interphase-boundary diffusion of Pd along the coincidence-matched Cu(111)/Ru(0001) interface, 13:12 surface unit cells, twist angle 16.1°, in-plane strain in Ru of -2.7% and -2.7% by r2SCAN (remark: this method missed its lab check; an idealized interface) → migration barrier of the pair of substitutional Pd and a vacancy on Cu sites (along [-101]) 0.84 eV, migration barrier of the pair of substitutional Pd and a vacancy on Cu sites (along [1-21]) 0.84 eV